Simulation summary

Compound  Symmetry  System  Method  Average DOS within approximately ±0.4 eV of the Fermi level [states/eV per atom]
trigonal Cu2LaSrAs2  P-3m1  scandium replacing strontium, 1 in 4  r2SCAN  0.424
1T-TiSe2  P-3m1  Hf substituting for Ti, 11.1% Hf  r²SCAN+D3(BJ)  0.278